Simulation summary

reaction Mo((CH3)3CN)2(N(CH3)2)2* → Mo((CH3)3CN)2(CH3NCH2)(N(CH3)2)* + H* on Mo(110) precovered with 4.6 NH per nm², in-plane cell area 1.75 nm² by harmonic transition-state theory on optB88-vdW//rev-vdW-DF2 (remark: the same calculation in rev-vdW-DF2 missed its lab check on clean surfaces' barriers; may be too fast, as any rise to the separated fragments isn't counted) => log10 of the forward rate constant in s⁻¹ (200 °C) 9.4, log10 of the forward rate constant in s⁻¹ (300 °C) 10.1, log10 of the forward rate constant in s⁻¹ (400 °C) 10.6, log10 of the reaction probability per collision from the gas (300 °C, if the layer doesn't block it) 0.0
SiF3* → SiF2* + F* on Ir(211) by harmonic transition-state theory on optB88-vdW//rev-vdW-DF2 (remark: the same calculation in rev-vdW-DF2 missed its lab check on barriers) => log10 of the forward rate constant in s⁻¹ (200 °C) 1.1, log10 of the forward rate constant in s⁻¹ (300 °C) 3.0, log10 of the forward rate constant in s⁻¹ (400 °C) 4.4, log10 of the backward rate constant in s⁻¹ (300 °C, per site at unit coverages) 7.1
surface reaction CH2CNC(ads) + O(ads) → CHCNC(ads) + OH(ads) on Ru(10-15) by harmonic transition-state theory on optB88-vdW//rev-vdW-DF2 (remark: the same calculation in rev-vdW-DF2 missed its lab check on barriers) => log10 of the forward rate constant in s⁻¹ (200 °C, per site at unit coverages) -7.5, log10 of the forward rate constant in s⁻¹ (300 °C, per site at unit coverages) -3.9, log10 of the forward rate constant in s⁻¹ (400 °C, per site at unit coverages) -1.3, log10 of the backward rate constant in s⁻¹ (300 °C, per site at unit coverages) -0.4
surface reaction Rh(CH2CHCH2)(ads) + O(ads) → Rh(CH2CHCH)(ads) + OH(ads) on Rh(211) by harmonic transition-state theory on optB88-vdW//rev-vdW-DF2 (remark: the same calculation in rev-vdW-DF2 missed its lab check on barriers) => log10 of the forward rate constant in s⁻¹ (200 °C, per site at unit coverages) 0.4, log10 of the forward rate constant in s⁻¹ (300 °C, per site at unit coverages) 2.5, log10 of the forward rate constant in s⁻¹ (400 °C, per site at unit coverages) 4.0, log10 of the backward rate constant in s⁻¹ (300 °C, per site at unit coverages) 1.5